Calculated properties

Formula; Space group; Functional; Mass density [g cm⁻³]; Decomposition energy (negative if stable) [meV per atom]; Cohesive energy (E_coh) [eV per atom]
InGe2As; Pmn21; r2SCAN+rVV10; 5.49; 55; 3.58